Simulation summary

Q: What does DFT (PBEsol) give for the neutral Sb<sub>Al</sub> defect in InAlNSb (P3m1, no. 156) (calculated in a cell of 36 atoms)?
A: The density of states within about 0.4 eV of the Fermi energy is 0.268 states/eV per atom.

Q: What does DFT (r2SCAN) give for HfZr (P-6m2)?
A: The density of states within about 0.4 eV of the Fermi energy is 0.869 states/eV per atom.